Compound; Space group; System; Method; Remark; Result
NiMn2VTiZr; Cm; -; r2SCAN meta-GGA; -; net magnetic moment μ 0.31 μB per atom
Sn2Zn3Cs2; R-3m; -; r2SCAN meta-GGA; -; theoretical electronic band gap 1.07 eV
VRhS3; P3; -; r2SCAN+rVV10; -; "crystal density 5.01 g/cm3; signed distance to the hull of all other phases (positive above) 39 meV atom⁻¹; cohesion energy 4.91 eV/atom; DOS at the Fermi level 0.36 per eV per atom"
LiB2C5N; Imm2; -; diffusion Monte Carlo on cohesion (with LDA's fixed nodes, against r2SCAN); -; cohesive energy correction ΔE_coh from diffusion quantum Monte Carlo -0.02 eV/atom
WNa4Se4S; P-1; -; r2SCAN meta-GGA; -; "crystal density 3.62 g/cm3; signed distance to the hull of all other phases (positive above) 56 meV atom⁻¹; cohesion energy 3.48 eV/atom"
VNb2O7; C2/c; -; r2SCAN+U+rVV10; the magnetic order is undecided; "maximum local magnetic moment 0.85 μB; saturation magnetization 0.10 T; energy gain of the FM state over the most stable alternative spin configuration 0.0 meV per magnetic atom"
La4SbO4I; P-1; -; r2SCAN+D4; -; E_form -3.17 eV/atom
LiSrLaAs2; P63mc; -; r2SCAN+rVV10; -; "modulus of rigidity 37 GPa; E 90 GPa"
NaCaGd2Y3O5Br2Cl4; Cm; -; r2SCAN meta-GGA; -; volume 22.1 Å³/atom
MgLa2SiO6; R-3; (10-14) slab; r2SCAN meta-GGA; -; γ_surf 1.29 J/m2
YCr2ZrO6; P21; -; r2SCAN meta-GGA; -; bulk elastic modulus 202 GPa
Ca3NbO5; P21; -; r2SCAN meta-GGA; -; "crystal density 4.15 g/cm3; signed distance to the hull of all other phases (positive above) 69 meV atom⁻¹; cohesion energy 6.09 eV/atom"
Fe24AsSe3S20; Cmm2; (001) slab; r2SCAN meta-GGA; -; γ_surf 0.05 J/m2
Ti5Ni3Cl24; P-31m; -; r2SCAN+U+rVV10; -; theoretical minimum direct energy gap 0.96 eV
InZn2AgSe4; P-3m1; -; HSEsol; -; theoretical electronic band gap 0.10 eV
TaMn3Pd12; P4/mmm; -; r2SCAN meta-GGA; -; "crystal density 11.26 g/cm3; signed distance to the hull of all other phases (positive above) 11 meV atom⁻¹; cohesion energy 4.59 eV/atom; DOS at the Fermi level 0.52 per eV per atom"